DFT results

gaseous FeBr(CO)4⁺, singlet, cation of: bromotetracarbonyliron | r²SCAN-D4//ωB97X-D3(BJ) (remark: a ground state's spin is unsure) | quintet energy relative to the singlet without ZPE or thermal corrections: 1.18 eV | Eel(S = 1) − Eel(S = 0): 0.72 eV
BeO in P63mc, extrinsic stacking fault on (0001) | PBEsol on r²SCAN geometries | electron potential-energy step across the fault, towards the cation face: -0.405 eV
O solute atom at a CSL interface of Cu(111) and Ti(0001), interfacial solute density of one atom per 0.66 nm², 4:3 surface cells in coincidence at 30°, titanium layer strained by -0.6% and -0.6% | DFT (PBEsol) (remark: not checked against measurements; an idealized interface, with no sites tried inside the Ti) | ΔE_seg for the lowest-energy segregation site, bulk Cu interstitial reference (negative = attractive): -4.73 eV
AlMe2Cl adsorbed on bare α-Al2O3(0001), adsorbed as the whole molecule, 0.73 per square nanometre | ωB97M-V//r²SCAN+rVV10 (remark: not checked against measurements; counts from the monomer, though the vapour can be largely dimers) | binding energy to the surface (negative if bound): -4.36 eV
antipolar orthorhombic (Pbca) ZrO₂ doped with 6.25 cat.% Ti, -1% biaxial strain relative to the polar phase's (001) plane, lowest-energy orientation for this phase, one Zr₃₀Ti₂O₆₄ SQS cell | r2SCAN meta-GGA (remark: not checked against measurements) | pseudocubic short-axis length: 5.002 angstrom | pseudocubic lattice parameter bpc, with apc ≤ bpc ≤ cpc: 5.095 angstrom | longest edge of the pseudocubic cell: 5.235 angstrom
O(2×2)/Ru(0001) surface with hcp-site O at 1/4 ML coverage, Hf atom (bonded to 4 O, and to O and Ru of the surface) of intact adsorbed Hf(OMe)4, surface coverage 0.99 nm⁻² | RPBE ΔSCF on r²SCAN+rVV10 geometries (remark: its lab check passed, but had no case like this; its calibration, in a metal, may not carry over; less sure for a transition metal in a compound) | Hf 4f7/2 BE (vs. EF, one-point calibration to experiment): 15.38 eV
amorphous Si4O5N2, one CH4 molecule | rev-vdW-DF2 on r²SCAN+rVV10 geometries (remark: not checked against measurements; a learned potential made the glass) | median lowest-site insertion energy E_ins (5 cells, free-gas reference, negative = bound): 0.00 eV
defect of charge +2 consisting of holes self-trapped as a peroxide in a loosely packed amorphous InGaZnO₄ network of density 5.24 g/cm³, on atoms within a few Å of an O site at the top of the valence band, originally bonded to Ga at 1.88 Å, Zn at 1.90 Å, In at 2.06 Å, Fermi level at the conduction band minimum, against the perfect film | r2SCAN meta-GGA (remark: a learned potential made the glass; not checked against measurements, and a related check on crystals missed; one site in one model; the holes would rather be in the valence band) | defect formation energy E^f[X^q] for q = +2: 2.87 eV
Cl on O's site in amorphous In-Zn oxide (In:Zn = 1:3), Fermi level at the conduction band minimum, against ½Cl2 and ½O2 | DD-PBE0 (remark: a learned potential made the glass; not checked against measurements; some sites trap no further electrons) | standard deviation of the formation energy over sites, charge state +1: 0.47 eV
charge-compensated Gd/Si co-doped polar orthorhombic Hf₀.₅Zr₀.₅O₂ (Pca2_1) with Gd on 12.5% and Si on 6.25% of cation sites and vacancies on 3.12% of O sites, stress-free, one Hf₁₃Zr₁₃Gd₄Si₂O₆₂ SQS, most favourable unconstrained ferroelectric reversal path identified in a cell of 32 f.u. | DFT (PBEsol) (remark: not checked against measurements; a more distorted form of the stress-free polar phase is lower) | polarization switching barrier: 79.3 meV per formula unit
Si in Fd3̄m, ordered alloy with C substituting for 1 of 32 Si atoms, charge-neutral Si₃₁C cell with I4̄3m symmetry, under [111] uniaxial tensile stress, remaining stresses zero | RPBE (remark: not checked against measurements; earlier instabilities weren't tested) | solute-induced relative change in the host's ideal strength in tension: -10.5 %
product complex of the gas-phase ligand exchange Ni(CH2CHCH2)Cp + SiH2Cl2 → NiHCp + SiHCl2CH2CHCH2, multiplicity: singlet | ωB97M-V//ωB97X-D3(BJ) (remark: not checked against measurements) | enthalpy at 298 K with respect to the infinitely separated reactants: -38.7 kJ mol⁻¹
zinc-blende Si₀.₅Ge₀.₅ in F4̄3m, Hᵢ-B_Ge complex, ordered alloy phase, net charge 0 | r2SCAN meta-GGA (remark: such values missed their lab check; one k-point can split like atoms by about 0.3 eV) | mean initial-state Ge 2p binding energy shift of 3 atoms at 3.7 Å from the defect centre, relative to the pristine crystal: 0.11 eV | mean initial-state Ge 2p binding energy shift of 4 atoms at 3.8 Å from the defect centre, relative to the pristine crystal: 0.01 eV | mean initial-state Ge 2p binding energy shift of 3 atoms at 4.2 Å from the defect centre, relative to the pristine crystal: -0.06 eV
NH₂/NH-terminated β-Si₃N₄(0001) with 6.0 NH₂ nm⁻² and 6.0 NH nm⁻², N atom (in F5H5HfN3W; bonded to 2 H and Hf) of the adsorbed product of the step Hf-N-H* + WF6 → Hf-N-WF5* + HF (earlier: HfCl4 binds at N-H and loses Cl as HCl, then NH3 replaces the grafted group's Cl with NH2, releasing HCl (three times)), surface coverage 0.67 nm⁻² | r²SCAN on r²SCAN+rVV10 geometries (remark: the product may have lower forms) | ground-state Bader charge of N: -1.37 e | final-state Bader charge of N, including the core-hole charge: -1.26 e | ΔN_Bader of the adsorbate (core-hole state minus ground state, overestimates charge transfer): 0.19
clean m-HfO₂(001), B atom (in BCl2; bonded to 2 Cl, and to 2 O of the surface) of reacted BCl3 (split into BCl2 (on Hf and O) and Cl (on Hf)), surface coverage 0.95 nm⁻² | HSE06 ΔSCF on r²SCAN+rVV10 geometries (remark: its lab check passed, but had no case like this; the surface is metastable, as it has a lower form; other products may be lower) | B 1s XPS binding energy referred to the vacuum level of the surface before adsorption and calibrated to a single measured peak: 198.40 eV
uncovered (110) face of molybdenum, surface Mo atom (bonded to 10 Mo, and to 2 C and Ru of the adsorbate; 0.1 Å above the adsorbate-free surface's top heavy atom) beside intact adsorbed (benzene)(1,3-cyclohexadiene)ruthenium, surface coverage 0.89 nm⁻² | r²SCAN+rVV10 (remark: partly dissociated, with a bond stretched by over 18%) | Mo-Mo bond length (min): 2.73 angstrom | longest Mo–Mo bond length: 3.19 angstrom | length of the shortest molybdenum–carbon bond to the adsorbate: 2.36 angstrom | longest Mo–C bond length to the adsorbate: 2.50 angstrom | Mo(surface)-Ru(adsorbate) bond distance: 3.03 angstrom
silicon-rich hydrogenated amorphous silicon nitride (SiN:H) with 13% H (modelled as Si52N56H16), reaction Si-N + H2O → Si-OH + H-N of one molecule with one Si-N bond, at one 1.78 Å bond picked for a low transition state, with the attacked Si bonded to 3 N and 1 Si, and the leaving N to 3 Si at angles of 103° and 113° to the bond | r²SCAN on r²SCAN+rVV10 geometries (remark: not checked against measurements; the glass is a bond-switching model) | reactant complex energy with respect to the isolated molecule and the empty glass: -0.40 eV
amorphous SiO2 with 4.1 OH per nm², tetrakis(dimethylamido)titanium adsorbed on a full inhibitor layer of acetic acid (bound by AcOH + OH* → C2H3O2* + H2O; 3.4 per nm²), less one molecule per cell,, 1.45 nm² cell | rev-vdW-DF2//r²SCAN+rVV10 (remark: not checked against measurements; one patch of a glass that a learned potential made; the slab has a lower form) | adsorption energy for molecular (undissociated) adsorption, negative if favorable: -0.71 eV
decomposition of the NbI adsorbate to Nb and I adatoms on silicon-terminated NbSi₂(101̄2) | harmonic transition-state theory on rev-vdW-DF2 (remark: this method missed its lab check on barriers; the surface itself rearranges) | log₁₀(k_−1/s⁻¹), reverse step, per site with θ = 1 for each reacting adsorbate, T = 300 °C: 11.2
2H-AlN, Nᵢ-Hᵢ complex, ground-state structure at each charge state q | HSE06 hybrid DFT (remark: not checked against measurements) | charge-state transition level (0/2−) referenced to the VBM: 4.39 eV | pressure coefficient of ε(0/-2) − EV: 4 meV/GPa | ∂(E_CBM − ε(0/-2))/∂P: 40 meV/GPa
diffusion of the interstitial H along the Σ13 (510)[001] symmetric tilt grain boundary in rock-salt TiN | r2SCAN meta-GGA (remark: not checked against measurements; a path might leave an antisite behind) | [15̄0] migration barrier: 3.19 eV | migration barrier along the easiest direction, referenced to bulk: 0.74 eV | migration barrier in the easiest direction minus the bulk's, plus the segregation energy: -2.35 eV
AlRu in Pm3̄m, isotropic in-plane tensile strain, (111) orientation, out-of-plane lattice spacing optimized | r2SCAN meta-GGA (remark: run without spin, though a magnetic state lies lower at the highest stress; past the first instability in r2SCAN) | relative volume change at 10% biaxial strain: 16.0 % | relative volume change at 12% biaxial strain: 19.6 % | relative volume change at 14% biaxial strain: 23.3 % | relative volume change at 16% biaxial strain: 27.0 % | relative volume change at 18% biaxial strain: 30.8 % | relative volume change at 20% biaxial strain: 34.7 %
4H-CSi, Zr_Si center, neutral defect on a quasi-cubic Si site of the 4H lattice | r²SCAN + T-matrix (remark: not checked against measurements) | phonon-scattering resonance frequency f_res: 4.3 THz
gas-phase ion-pair formation e⁻ + CH2NMe2 → MeN=CH2⁺ + CH3⁻ + e⁻, parent molecule: dimethylaminomethyl radical | PBE0-D3(BJ)//ωB97X-D3(BJ) (remark: not checked against measurements) | 0 K thermochemical threshold energy: 9.90 eV
a-TiO₂ with a surface OH coverage of 4.1 per nm², reaction O-H* + Ru(EtCp)2 → O-Ru(EtCp)* + EtCpH (Ru(EtCp)2 = bis(ethylcyclopentadienyl)ruthenium) at a full inhibitor layer of acetic acid (bound by AcOH + OH* → C2H3O2* + H2O; 4.1 per nm²), less one molecule per cell,, supercell area 1.46 nm², p_gas = 10 Pa | transition-state theory on rev-vdW-DF2//r²SCAN+rVV10 (remark: not checked against measurements; an unconfirmed saddle; one patch of a glass that a learned potential made; the separated products may be too high; with estimated vibrations) | log10 of the net rate per site in s⁻¹ at 150 °C, ignoring competing reactions: -15.3 | log10 of the net rate per site in s⁻¹ at 250 °C, ignoring competing reactions: -13.1 | log10 of the net rate per site in s⁻¹ at 350 °C, ignoring competing reactions: -11.0
Al–Ni pair (neutral atoms, isolated), lowest electronic state found, interaction energy divided by the bare nuclear Coulomb repulsion | scalar-relativistic r²SCAN (remark: not checked against measurements) | screening function at an interatomic distance of 0.5 Å: 0.0685 | screening function at an interatomic distance of 0.6 Å: 0.0472 | screening function at an interatomic distance of 0.7 Å: 0.0331 | screening function at an interatomic distance of 0.8 Å: 0.0224 | screening function at an interatomic distance of 0.9 Å: 0.0149 | screening function at an interatomic distance of 1 Å: 0.00980
Ba-doped, O-deficient tetragonal HfO₂ (P42/nmc) with Ba on 3.12% of cation sites and compensating vacancies on 1.56% of O sites, zero stress, one Hf₃₁BaO₆₃ special quasirandom structure (SQS) | r²SCAN+rVV10 (remark: the tetragonal cell is distorted, and is tetragonal only on average) | effective coordination number (ECN) of Ba: 8.4 | mean bond length at Ba sites: 2.626 angstrom | effective coordination number (ECN) of Hf: 6.7 | mean bond length at Hf sites: 2.137 angstrom | effective coordination number (ECN) of O: 3.4 | mean bond length at O sites: 2.141 angstrom
ordered Hf₀.₅Zr₀.₅O₂ in Pc, La_Hf center, polar orthorhombic phase, Hf and Zr in alternate (001) planes, charge +1, spin 1, about C1 symmetry, nucleus: Hf with 7 O at 2.02 to 2.25 Å, 7.2 Å from the atom with the most spin | HSE06 hybrid DFT (remark: a lower, rearranged state exists; the defect's images may have set the spin's place) | local spin population from Voronoi analysis: -0.012 electrons | s-orbital spin population in the atom's PAW sphere: -0.001 electrons | d contribution to the site's PAW-sphere spin magnetisation: -0.012 electrons
amorphous 5:1:6 indium-gallium-zinc oxide, Zn atom (bonded to 4 O; to 5 O without the defect; 2.39 Å from the defect) at an O vacancy (charge +2; the missing O was bonded to 2 In and 2 Zn; nearest metals Zn at 2.0 Å, Zn at 2.4 Å, In at 2.4 Å, In at 2.7 Å and Zn at 3.0 Å) | HSE06 on r²SCAN geometries (remark: such values missed their lab check; a learned potential made the glass) | zinc-67 quadrupolar coupling C_Q: 46.9 MHz
Re adatom on free-standing 1H-MoS₂ monolayer with a θ = 21.8° 5-7 tilt GB featuring Mo-Mo bonds, adsorbed state, 120-atom supercell of the sheet | r²SCAN+rVV10 (remark: the cell has a second, opposite boundary) | highest occupied eigenvalue aligned to the electrostatic vacuum potential on the atom's side: -5.41 eV | absolute LUMO level on the vacuum scale, atom side: -5.18 eV
Sc–Rb pair (neutral atoms, isolated), energetically most favorable electronic state identified | scalar-relativistic r²SCAN | HOMO energy at 2 Å: -2.63 eV | HOMO energy at 2.2 Å: -2.81 eV | HOMO energy at 2.4 Å: -2.85 eV | HOMO energy at 2.6 Å: -2.75 eV | HOMO energy at 2.8 Å: -2.59 eV | HOMO energy at 3 Å: -2.41 eV
gaseous SnMe⁻, triplet, anion of: methyltin | ωB97X-D3(BJ) | zero-point energy: 0.927 eV | lowest harmonic vibrational wavenumber: 438 cm^-1 | harmonic wavenumber of the highest-frequency mode: 3099 cm^-1